Calculated properties

With r2SCAN+rVV10, we obtain for a (1 0 3)-oriented surface of CrCd4In7Sn4As16 (I-4) a specific surface energy of 0.78 J/m².
Calculations on LaNb7O12 (P2_1/c) with DFT (r2SCAN) yield a crystallographic density Dx of 6.53 g/cm3, an energy relative to competing phases of -7 meV per atom and an atomization energy per atom of 6.95 eV atom⁻¹.
Calculations on Li2Ni3MnO6 (C2) with r2SCAN+U yield a crystallographic density Dx of 5.38 g/cm3 and an energy relative to competing phases of 14 meV per atom.
Calculations on GaAlAsP (I212121) with hybrid DFT (HSE06) yield a calculated VBM–CBM gap of 2.16 eV.